DFT results

TaMoCSi (space group R3m, No. 160), -0.8% biaxial strain in the (0001) plane | DFT-PBEsol | density of states within about 0.2 eV of the Fermi level: 0.776 states/eV per atom | mean Fermi velocity: 3.934 10⁵ m/s | energy relative to the unstrained cell: 1.334 meV/atom | mean in-plane stress, positive in tension: -1.931 GPa
Sr₂In₂GaPb intermetallic (space group P3m1, No. 156) | optB88-vdW | density of states within about 0.2 eV of the Fermi level: 0.533 states/eV per atom
Zn2InN (space group Cmcm) | DFT-PBE | density of states within about 0.2 eV of the Fermi level: 0.234 states/eV per atom
bismuth tantalum carbide (BiTaC₂) (space group P3m1, No. 156), on the lattice of BiVC2 | DFT (LDA) | density of states within about 0.2 eV of the Fermi level: 0.359 states/eV per atom
NbMoTe4 (space group P-6m2), +1.2% biaxial strain in the (0001) plane | vdW-DF-cx | density of states within about 0.2 eV of the Fermi level: 0.537 states/eV per atom
FeSbSe₄ (space group P6̄m2, No. 187) | DFT (LDA) | density of states within about 0.2 eV of the Fermi level: 0.610 states/eV per atom | spin polarisation near the Fermi level: -26.41 % | largest spin moment on one atom: 2.041 μB
ordered Si₀.₅Ge₀.₅ (space group Iba2, No. 45) | DFT-PBEsol | density of states within about 0.2 eV of the Fermi level: 0.201 states/eV per atom
TaCuBr₂F (space group P2/m, No. 10), on the lattice of VCuBr2F | DFT-r2SCAN (remark: doubtful: a missing or small moment may come from starting with too little spin, or none) | density of states within about 0.2 eV of the Fermi level: 0.873 states/eV per atom
titanium molybdenum nitride (TiMoN₂) (space group P6̄m2, No. 187) | TPSS | density of states within about 0.2 eV of the Fermi level: 0.443 states/eV per atom | mean Fermi velocity: 4.220 10⁵ m/s
SrLaCuO4 (space group I4mm), +3% biaxial strain in the (001) plane | r²SCAN+D3(BJ) | density of states within about 0.2 eV of the Fermi level: 0.220 states/eV per atom
AgCu₅Sn₂ intermetallic (space group Pm, No. 6), -1.5% uniaxial strain along [100] | DFT (LDA) | density of states within about 0.2 eV of the Fermi level: 0.255 states/eV per atom | energy relative to the unstrained cell: 0.558 meV/atom | uniaxial stress, positive in tension: -0.870 GPa
TbH2 (space group Fm-3m), -0.75% biaxial strain in the (111) plane | LDA (VWN) (remark: not the ground state; doubtful: the cells may differ in a second way, such as a distortion that only some of them made, so their differences needn't come from the stated change) | density of states within about 0.2 eV of the Fermi level: 3.808 states/eV per atom
Ag₃Al₄ intermetallic (space group Amm2, No. 38) | DFT-r2SCAN | density of states within about 0.2 eV of the Fermi level: 0.282 states/eV per atom
Ag₂In intermetallic (space group P6₃/mmc, No. 194) | DFT (LDA) | density of states within about 0.2 eV of the Fermi level: 0.247 states/eV per atom
Ni₃Pd intermetallic (space group P6₃/mmc, No. 194) | DFT-PBE (remark: doubtful) | density of states within about 0.2 eV of the Fermi level: 2.045 states/eV per atom
barium titanium telluride (BaTiTe₃) (space group P6₃/mmc, No. 194), +1% biaxial strain in the (0001) plane | DFT-PBEsol | density of states within about 0.2 eV of the Fermi level: 0.446 states/eV per atom
TaWRh₆ intermetallic (space group P4/mmm, No. 123) | DFT-r2SCAN | density of states within about 0.2 eV of the Fermi level: 0.542 states/eV per atom
Zn₃In intermetallic (space group I4/mmm, No. 139) | AM05 | density of states within about 0.2 eV of the Fermi level: 0.282 states/eV per atom | mean Fermi velocity: 15.77 10⁵ m/s
ReSnS₂Te₂ (space group P6̄m2, No. 187) | rev-vdW-DF2 | density of states within about 0.2 eV of the Fermi level: 0.540 states/eV per atom | spin polarisation near the Fermi level: 3.68 % | largest spin moment on one atom: 0.174 μB
Ti₆IrAu intermetallic (space group Pm3̄, No. 200) | revPBE | density of states within about 0.2 eV of the Fermi level: 1.217 states/eV per atom
TiOF (space group R-3m), -1% biaxial strain in the (0001) plane | AM05 | density of states within about 0.2 eV of the Fermi level: 0.736 states/eV per atom | spin polarisation near the Fermi level: 93.80 % | largest spin moment on one atom: 0.915 μB
Zr3W3Bi2 (space group R32) | revPBE | density of states within about 0.2 eV of the Fermi level: 0.489 states/eV per atom
MgNi2Sn (space group Fm-3m) | LAK | density of states within about 0.2 eV of the Fermi level: 0.513 states/eV per atom | mean Fermi velocity: 6.348 10⁵ m/s
NiRu (space group Pm-3m), at 1.5 GPa | PW91 | density of states within about 0.2 eV of the Fermi level: 1.105 states/eV per atom | mean Fermi velocity: 4.382 10⁵ m/s
W4VN5 (space group I4/m) | DFT (LDA) | density of states within about 0.2 eV of the Fermi level: 0.573 states/eV per atom | spin polarisation near the Fermi level: 52.23 % | largest spin moment on one atom: 1.574 μB
titanium niobium molybdenum nitride (TiNb₂MoN₄) (space group P3̄m1, No. 164), -1.5% biaxial strain in the (0001) plane | AM05 | density of states within about 0.2 eV of the Fermi level: 0.369 states/eV per atom
Rb₄Cd₂CS₂ (space group P4/mmm, No. 123), at 1.5 GPa | PBE+D3 | density of states within about 0.2 eV of the Fermi level: 0.554 states/eV per atom
lanthanum cobalt boride (LaCo₂B₂) (space group I4/mmm, No. 139) | DFT-PBEsol | density of states within about 0.2 eV of the Fermi level: 0.429 states/eV per atom
Na₂CdPb intermetallic (space group F4̄3m, No. 216) | revPBE | density of states within about 0.2 eV of the Fermi level: 0.222 states/eV per atom
Al₂B₂N₃Sb (space group Amm2, No. 38) | rSCAN | density of states within about 0.2 eV of the Fermi level: 0.178 states/eV per atom
Ti₃Bi intermetallic (space group P6₃/mmc, No. 194) | DFT-r2SCAN | density of states within about 0.2 eV of the Fermi level: 1.456 states/eV per atom
cobalt hafnium zirconium silicide (Co₄HfZrSi₄) (space group C2/m, No. 12), +1.5% uniaxial strain along [001] | DFT (LDA) | density of states within about 0.2 eV of the Fermi level: 0.580 states/eV per atom